Compound  Case  Method  Remark  Result
low-density amorphous InGaZnO4 (5.24 g/cm³)  O atom (neighbours Ga at 1.83 Å (which has 3 O), Ga at 1.86 Å (5 O), Zn at 1.99 Å (5 O); 2.77 Å from the defect) at an O vacancy with one H 2.5 Å away (charge 0; as H on metal; the missing O was bonded to 1 Ga and 2 Zn; the metals nearest to the vacant site are Ga at 1.7 Å, Zn at 1.8 Å, Zn at 2.2 Å, Ga at 3.5 Å and Zn at 3.6 Å)  r2SCAN meta-GGA  a learned potential made the glass; this form is never the stable one in HSE06  s-orbital spin population in the atom's PAW sphere 0.005 electrons; p-projected spin density integrated over the atomic PAW sphere 0.061 electrons
amorphous indium gallium zinc oxide with an atomic ratio of In:Ga:Zn = 1:1:4  Zn atom (neighbours O at 1.95, 1.97, 2.04 and 2.05 Å; nearest metal Zn at 2.84 Å; 6.15 Å from the defect) at an O vacancy holding one H (charge 0; as H on metal; the missing O was bonded to 1 In and 2 Zn; nearest metals Zn at 1.8 Å, Zn at 1.9 Å, In at 2.5 Å, Zn at 2.8 Å and In at 3.0 Å)  r2SCAN meta-GGA  a learned potential made the glass; this form is never the stable one in HSE06  s-orbital spin population in the atom's PAW sphere 0.002 electrons; p-projected spin density integrated over the atomic PAW sphere 0.002 electrons; d contribution to the atomic spin moment inside the PAW sphere 0.001 electrons
amorphous indium gallium zinc oxide with an atomic ratio of In:Ga:Zn = 1:1:2  Ga atom (neighbours O at 1.81, 1.82 and 1.86 Å; nearest metal Ga at 2.85 Å; 1.98 Å from the defect) with the most spin in its sphere at an O vacancy with one H 3.4 Å away (charge 0; as H on metal; the missing O was bonded to 2 Ga and 1 Zn; the metals nearest to the vacant site are Ga at 1.3 Å, Ga at 2.0 Å, Zn at 2.6 Å, Zn at 3.1 Å and Zn at 3.4 Å)  HSE06 on r2SCAN geometries  a learned potential made the glass; this form is never the stable one in HSE06  s-orbital spin population in the atom's PAW sphere 0.059 electrons; p-projected spin density integrated over the atomic PAW sphere 0.099 electrons; d contribution to the atomic spin moment inside the PAW sphere 0.014 electrons
amorphous gallium-zinc oxide (2:1 Ga:Zn)  H atom (neighbours Ga at 1.86 Å (which has 4 O); nearest O at 2.43 and 2.44 Å; H at 0.922 Å) at an O vacancy holding two H (charge +1; as H2; the missing O was bonded to 2 Ga and 2 Zn; nearest metals Ga at 2.2 Å, Ga at 2.3 Å, Zn at 2.3 Å, Zn at 2.4 Å and Zn at 3.4 Å)  LAK on r2SCAN geometries  a learned potential made the glass; this form is never the stable one in HSE06  s-orbital spin population in the atom's PAW sphere 0.061 electrons
amorphous gallium-zinc oxide (1:2 Ga:Zn)  O atom (neighbours Ga at 1.89 Å (which has 5 O), Ga at 1.90 Å (3 O), Zn at 1.95 Å (4 O); 2.78 Å from the defect) at an O vacancy (charge +1; the missing O was bonded to 1 Ga and 2 Zn; nearest metals Ga at 1.6 Å, Zn at 1.9 Å, Zn at 2.1 Å, Ga at 2.9 Å and Zn at 3.4 Å)  r2SCAN meta-GGA  a learned potential made the glass; this form is never the stable one in HSE06  s-orbital spin population in the atom's PAW sphere 0.007 electrons; p-projected spin density integrated over the atomic PAW sphere 0.048 electrons
amorphous indium gallium zinc oxide with an atomic ratio of In:Ga:Zn = 4:1:1  O atom (neighbours Ga at 1.91 Å (which has 5 O), Ga at 2.05 Å (4 O), In at 2.10 Å (5 O), In at 2.24 Å (6 O); 2.73 Å from the defect) at an O vacancy with one H 2.0 Å away (charge 0; as H on metal; the missing O was bonded to 3 In and 1 Zn; the metals nearest to the vacant site are In at 1.9 Å, Ga at 1.9 Å, In at 2.5 Å, In at 3.0 Å and Zn at 3.0 Å)  LAK on r2SCAN geometries  a learned potential made the glass; the structure isn't a minimum in HSE06; it may ionize in a larger cell; this form is never the stable one in HSE06  s-orbital spin population in the atom's PAW sphere 0.004 electrons; p-projected spin density integrated over the atomic PAW sphere 0.038 electrons
amorphous In-Ga-Zn oxide (In:Ga:Zn = 5:1:6)  Zn atom (neighbours O at 1.86, 1.88 and 1.94 Å; nearest metal In at 2.97 Å; 4.1 Å from the defect) at an O vacancy holding one H (charge 0; as H on metal; the missing O was bonded to 1 In, 1 Ga and 1 Zn; nearest metals Ga at 2.0 Å, In at 2.1 Å, Zn at 2.5 Å, Zn at 3.3 Å and Zn at 3.7 Å)  HSE06 on r2SCAN geometries  a learned potential made the glass; it may ionize in a larger cell; this form is never the stable one in HSE06  s-orbital spin population in the atom's PAW sphere 0.005 electrons; p-projected spin density integrated over the atomic PAW sphere 0.016 electrons; d contribution to the atomic spin moment inside the PAW sphere 0.014 electrons
amorphous In-Ga-Zn oxide (In:Ga:Zn = 5:1:3)  Zn atom (neighbours O at 1.91, 1.98, 1.99 and 2.32 Å; nearest metal Ga at 2.91 Å; 4.74 Å from the defect) at an O vacancy with one H 2.4 Å away (charge 0; as H on metal; the missing O was bonded to 2 In, 1 Ga and 1 Zn; the metals nearest to the vacant site are In at 2.0 Å, In at 2.0 Å, In at 2.6 Å, In at 3.3 Å and Ga at 3.5 Å)  r2SCAN meta-GGA  a learned potential made the glass; the structure isn't a minimum in HSE06; it may ionize in a larger cell; this form is never the stable one in HSE06  s-orbital spin population in the atom's PAW sphere 0.009 electrons; p-projected spin density integrated over the atomic PAW sphere 0.004 electrons; d contribution to the atomic spin moment inside the PAW sphere -0.001 electrons
amorphous indium gallium zinc oxide with an atomic ratio of In:Ga:Zn = 3:2:1  O atom (neighbours In at 2.09 Å (which has 4 O), In at 2.10 Å (5 O), In at 2.14 Å (6 O); 2.94 Å from the defect) at an O vacancy with one H 3.3 Å away (charge 0; as H on metal; the missing O was bonded to 1 Ga and 3 Zn; the metals nearest to the vacant site are Ga at 1.7 Å, In at 1.9 Å, Zn at 2.2 Å, Ga at 3.3 Å and In at 3.8 Å)  r2SCAN meta-GGA  a learned potential made the glass; this form is never the stable one in HSE06  s-orbital spin population in the atom's PAW sphere 0.007 electrons; p-projected spin density integrated over the atomic PAW sphere 0.063 electrons
amorphous In-Ga-Zn oxide (In:Ga:Zn = 1:3:2)  O atom (neighbours Ga at 1.85 Å (which has 4 O), Ga at 2.13 Å (5 O), In at 2.22 Å (4 O), In at 2.61 Å (4 O); 2.95 Å from the defect) at an O vacancy with one H 2.4 Å away (charge 0; as H on metal; the missing O was bonded to 2 In, 1 Ga and 1 Zn; the metals nearest to the vacant site are In at 2.0 Å, In at 2.1 Å, Ga at 2.2 Å, Zn at 2.5 Å and Zn at 3.6 Å)  r2SCAN meta-GGA  a learned potential made the glass; this form is never the stable one in HSE06  s-orbital spin population in the atom's PAW sphere 0.015 electrons; p-projected spin density integrated over the atomic PAW sphere 0.064 electrons
amorphous indium gallium zinc oxide with an atomic ratio of In:Ga:Zn = 1:4:1  Ga atom (neighbours O at 1.90, 1.92, 1.97 and 2.07 Å; nearest metal In at 3.11 Å; 1.79 Å from the defect) with the most spin in its sphere at an O vacancy (charge +1; the missing O was bonded to 3 Ga; nearest metals Ga at 1.8 Å, Ga at 2.1 Å, Ga at 3.0 Å, Zn at 3.1 Å and Ga at 3.5 Å)  HSE06 on r2SCAN geometries  a learned potential made the glass; this form is never the stable one in HSE06  s-orbital spin population in the atom's PAW sphere 0.132 electrons; p-projected spin density integrated over the atomic PAW sphere 0.107 electrons; d contribution to the atomic spin moment inside the PAW sphere 0.008 electrons
amorphous indium gallium zinc oxide with an atomic ratio of In:Ga:Zn = 2:1:1  Ga atom (neighbours O at 1.86, 1.87, 1.95, 1.95 and 1.97 Å; nearest metal In at 2.95 Å; 5.31 Å from the defect) at an O vacancy with one H 2.4 Å away (charge 0; as H on metal; the missing O was bonded to 1 In and 2 Ga; the metals nearest to the vacant site are In at 1.8 Å, In at 2.4 Å, Ga at 2.6 Å, Zn at 3.0 Å and Ga at 3.5 Å)  HSE06 on r2SCAN geometries  a learned potential made the glass; this form is never the stable one in HSE06  s-orbital spin population in the atom's PAW sphere 0.001 electrons; p-projected spin density integrated over the atomic PAW sphere 0.001 electrons; d contribution to the atomic spin moment inside the PAW sphere 0.001 electrons
amorphous gallium-zinc oxide (1:5 Ga:Zn)  Zn atom (neighbours O at 1.98, 1.99, 2.03 and 2.04 Å; nearest metal Zn at 2.84 Å; 3.05 Å from the defect) at an O vacancy with one H 3.4 Å away (charge 0; as H on metal; the missing O was bonded to 1 Ga and 3 Zn; the metals nearest to the vacant site are Ga at 1.6 Å, Zn at 1.9 Å, Zn at 2.4 Å, Zn at 2.5 Å and Zn at 3.3 Å)  HSE06 on r2SCAN geometries  a learned potential made the glass; the structure isn't a minimum in HSE06; this form is never the stable one in HSE06  s-orbital spin population in the atom's PAW sphere 0.002 electrons; p-projected spin density integrated over the atomic PAW sphere 0.002 electrons; d contribution to the atomic spin moment inside the PAW sphere 0.001 electrons
amorphous indium-gallium oxide (2:1 In:Ga)  In atom (neighbours O at 2.07, 2.12, 2.15, 2.24 and 2.36 Å; nearest metal Ga at 2.97 Å; 2.45 Å from the defect) at an O vacancy holding one H (charge 0; as H on metal; the missing O was bonded to 2 In and 2 Ga; nearest metals In at 1.8 Å, Ga at 2.1 Å, In at 2.5 Å, Ga at 2.9 Å and In at 3.0 Å)  LAK on r2SCAN geometries  a learned potential made the glass; it may ionize in a larger cell; this form is never the stable one in HSE06  s-orbital spin population in the atom's PAW sphere 0.036 electrons; p-projected spin density integrated over the atomic PAW sphere 0.049 electrons; d contribution to the atomic spin moment inside the PAW sphere 0.013 electrons
amorphous In-Ga-Zn oxide (In:Ga:Zn = 1:2:1)  Ga atom (neighbours O at 1.84, 1.89 and 2.14 Å; H at 1.99 Å; nearest metal Zn at 2.73 Å; 1.87 Å from the defect) with the most spin in its sphere at an O vacancy holding one H (charge 0; as H on metal; the missing O was bonded to 2 Ga and 1 Zn; nearest metals Ga at 1.7 Å, Ga at 1.9 Å, Zn at 2.6 Å, Ga at 3.0 Å and Ga at 3.2 Å)  r2SCAN meta-GGA  a learned potential made the glass; it may ionize in a larger cell; this form is never the stable one in HSE06  s-orbital spin population in the atom's PAW sphere 0.175 electrons; p-projected spin density integrated over the atomic PAW sphere 0.104 electrons; d contribution to the atomic spin moment inside the PAW sphere 0.001 electrons
amorphous indium-zinc oxide (1:2 In:Zn)  Zn atom (neighbours O at 1.87, 2.00 and 2.03 Å; nearest metal Zn at 2.75 Å; 1.94 Å from the defect) with the most spin in its sphere at an O vacancy with one H 2.7 Å away (charge 0; as H on metal; the missing O was bonded to 1 In and 3 Zn; the metals nearest to the vacant site are Zn at 1.8 Å, Zn at 1.9 Å, Zn at 1.9 Å, In at 2.6 Å and In at 2.9 Å)  HSE06 on r2SCAN geometries  a learned potential made the glass; it may ionize in a larger cell; this form is never the stable one in HSE06  s-orbital spin population in the atom's PAW sphere 0.070 electrons; p-projected spin density integrated over the atomic PAW sphere 0.063 electrons; d contribution to the atomic spin moment inside the PAW sphere 0.002 electrons
amorphous In-Zn oxide (In:Zn = 1:3)  In atom (neighbours O at 2.15, 2.17, 2.17, 2.18, 2.26 and 2.37 Å; nearest metal Zn at 2.96 Å; 7.48 Å from the defect) at an O vacancy holding one H (charge 0; as H on metal; the missing O was bonded to 2 In and 2 Zn; nearest metals In at 2.0 Å, Zn at 2.1 Å, Zn at 2.3 Å, In at 2.6 Å and Zn at 2.7 Å)  HSE06 on r2SCAN geometries  a learned potential made the glass; it may ionize in a larger cell; this form is never the stable one in HSE06  s-orbital spin population in the atom's PAW sphere 0.003 electrons; p-projected spin density integrated over the atomic PAW sphere 0.000 electrons; d contribution to the atomic spin moment inside the PAW sphere 0.000 electrons
amorphous indium-gallium oxide (1:2 In:Ga)  In atom (neighbours O at 2.13, 2.13, 2.14, 2.20, 2.21 and 2.31 Å; nearest metal Ga at 3.00 Å; 5.85 Å from the defect) at an O vacancy holding one H (charge 0; as H on metal; the missing O was bonded to 1 In and 2 Ga; nearest metals Ga at 1.8 Å, Ga at 1.9 Å, In at 2.5 Å, In at 3.3 Å and Ga at 3.4 Å)  r2SCAN meta-GGA  a learned potential made the glass; this form is never the stable one in HSE06  s-orbital spin population in the atom's PAW sphere 0.002 electrons; p-projected spin density integrated over the atomic PAW sphere 0.002 electrons; d contribution to the atomic spin moment inside the PAW sphere 0.001 electrons
amorphous Ga-Zn oxide (Ga:Zn = 5:1)  Zn atom (neighbours O at 1.93, 1.99, 2.00, 2.18 and 2.33 Å; nearest metal Ga at 2.97 Å; 5.13 Å from the defect) at an O vacancy (charge +1; the missing O was bonded to 3 Ga; nearest metals Ga at 1.9 Å, Ga at 2.1 Å, Ga at 2.9 Å, Ga at 3.0 Å and Zn at 3.5 Å)  LAK on r2SCAN geometries  a learned potential made the glass; this form is never the stable one in HSE06  s-orbital spin population in the atom's PAW sphere 0.003 electrons; p-projected spin density integrated over the atomic PAW sphere 0.002 electrons; d contribution to the atomic spin moment inside the PAW sphere 0.002 electrons
amorphous indium-zinc oxide (1:5 In:Zn)  Zn atom (neighbours O at 1.86, 1.94 and 1.98 Å; nearest metal Zn at 2.62 Å; 2.21 Å from the defect) at an O vacancy with one H 2.7 Å away (charge 0; as H on metal; the missing O was bonded to 1 In and 2 Zn; the metals nearest to the vacant site are In at 1.7 Å, Zn at 2.2 Å, Zn at 2.5 Å, Zn at 2.6 Å and Zn at 3.1 Å)  LAK on r2SCAN geometries  a learned potential made the glass; this form is never the stable one in HSE06  s-orbital spin population in the atom's PAW sphere 0.001 electrons; p-projected spin density integrated over the atomic PAW sphere 0.020 electrons; d contribution to the atomic spin moment inside the PAW sphere 0.019 electrons
amorphous Ga2O3  Ga atom (neighbours O at 1.88, 1.91 and 1.91 Å; nearest metal Ga at 3.00 Å; 3.88 Å from the defect) with the most spin in its sphere at an O vacancy holding one H (charge 0; as H on metal; the missing O was bonded to 3 Ga; nearest metals Ga at 1.9 Å, Ga at 2.1 Å, Ga at 2.1 Å, Ga at 3.1 Å and Ga at 3.6 Å)  LAK on r2SCAN geometries  a learned potential made the glass; this form is never the stable one in HSE06  s-orbital spin population in the atom's PAW sphere 0.217 electrons; p-projected spin density integrated over the atomic PAW sphere 0.095 electrons; d contribution to the atomic spin moment inside the PAW sphere 0.001 electrons
amorphous indium gallium zinc oxide with an atomic ratio of In:Ga:Zn = 1:3:6  In atom (neighbours O at 2.12, 2.17, 2.19 and 2.52 Å; nearest metal Zn at 3.09 Å; 2.81 Å from the defect) with the most spin in its sphere at an O vacancy holding one H (charge 0; as H on metal; the missing O was bonded to 1 In, 1 Ga and 2 Zn; nearest metals Ga at 1.9 Å, Zn at 2.0 Å, Zn at 2.3 Å, In at 2.8 Å and Ga at 3.6 Å)  r2SCAN meta-GGA  a learned potential made the glass; it may ionize in a larger cell; this form is never the stable one in HSE06  s-orbital spin population in the atom's PAW sphere 0.184 electrons; p-projected spin density integrated over the atomic PAW sphere 0.064 electrons; d contribution to the atomic spin moment inside the PAW sphere -0.003 electrons
amorphous indium gallium zinc oxide with an atomic ratio of In:Ga:Zn = 2:3:1  H atom (neighbours Ga at 1.82 Å (which has 4 O), In at 1.87 Å (5 O); nearest O at 2.50 and 2.65 Å) at an O vacancy holding one H (charge 0; as H on metal; the missing O was bonded to 1 In and 2 Ga; nearest metals Ga at 1.7 Å, In at 2.2 Å, Ga at 2.4 Å, Ga at 3.4 Å and Ga at 3.8 Å)  LAK on r2SCAN geometries  a learned potential made the glass; this form is never the stable one in HSE06  s-orbital spin population in the atom's PAW sphere 0.005 electrons
amorphous indium-gallium oxide (1:1 In:Ga)  In atom (neighbours O at 2.09, 2.11, 2.11 and 2.14 Å; H at 1.99 Å; nearest metal In at 3.14 Å; 1.99 Å from the defect) at an O vacancy holding one H (charge 0; as H on metal; the missing O was bonded to 1 In and 2 Ga; nearest metals In at 2.1 Å, Ga at 2.1 Å, Ga at 2.2 Å, Ga at 3.1 Å and In at 3.4 Å)  HSE06 on r2SCAN geometries  a learned potential made the glass; this form is never the stable one in HSE06  s-orbital spin population in the atom's PAW sphere 0.003 electrons; p-projected spin density integrated over the atomic PAW sphere 0.004 electrons; d contribution to the atomic spin moment inside the PAW sphere 0.002 electrons
amorphous indium gallium zinc oxide with an atomic ratio of In:Ga:Zn = 4:2:3  In atom (neighbours O at 2.08, 2.11, 2.15, 2.17 and 2.20 Å; nearest metal Zn at 3.12 Å; 2.37 Å from the defect) at an O vacancy with one H 3.1 Å away (charge 0; as H on metal; the missing O was bonded to 1 In, 1 Ga and 2 Zn; the metals nearest to the vacant site are Zn at 1.9 Å, In at 2.2 Å, In at 2.4 Å, Ga at 2.7 Å and Ga at 3.4 Å)  LAK on r2SCAN geometries  a learned potential made the glass; it may ionize in a larger cell; this form is never the stable one in HSE06  s-orbital spin population in the atom's PAW sphere 0.005 electrons; p-projected spin density integrated over the atomic PAW sphere 0.000 electrons; d contribution to the atomic spin moment inside the PAW sphere 0.001 electrons
amorphous gallium-zinc oxide (1:1 Ga:Zn)  Ga atom (neighbours O at 1.83, 1.85, 1.86 and 1.88 Å; nearest metal Ga at 3.02 Å; 4.72 Å from the defect) at an O vacancy holding one H (charge 0; as H on metal; the missing O was bonded to 2 Ga and 2 Zn; nearest metals Zn at 1.8 Å, Ga at 2.1 Å, Zn at 2.6 Å, Ga at 2.8 Å and Zn at 3.1 Å)  LAK on r2SCAN geometries  a learned potential made the glass; it may ionize in a larger cell; this form is never the stable one in HSE06  s-orbital spin population in the atom's PAW sphere 0.004 electrons; p-projected spin density integrated over the atomic PAW sphere -0.001 electrons; d contribution to the atomic spin moment inside the PAW sphere 0.000 electrons
amorphous indium gallium zinc oxide with an atomic ratio of In:Ga:Zn = 3:1:1  O atom (neighbours Ga at 1.87 Å (which has 4 O), In at 2.13 Å (5 O), In at 2.20 Å (4 O); 3.24 Å from the defect) at an O vacancy holding one H (charge 0; as H on metal; the missing O was bonded to 2 In and 1 Zn; nearest metals In at 1.9 Å, Zn at 2.0 Å, In at 2.5 Å, Ga at 3.3 Å and In at 3.5 Å)  LAK on r2SCAN geometries  a learned potential made the glass; it may ionize in a larger cell; this form is never the stable one in HSE06  s-orbital spin population in the atom's PAW sphere 0.004 electrons; p-projected spin density integrated over the atomic PAW sphere 0.045 electrons
amorphous indium gallium zinc oxide with an atomic ratio of In:Ga:Zn = 10:1:1  H atom (neighbours Ga at 1.64 Å (which has 4 O), In at 2.16 Å (5 O); nearest O at 2.61 and 2.66 Å) at an O vacancy holding one H (charge 0; as H on metal; the missing O was bonded to 3 In and 1 Ga; nearest metals Ga at 1.8 Å, In at 2.3 Å, In at 2.5 Å, In at 2.8 Å and In at 3.5 Å)  r2SCAN meta-GGA  a learned potential made the glass; it may ionize in a larger cell; this form is never the stable one in HSE06  s-orbital spin population in the atom's PAW sphere 0.006 electrons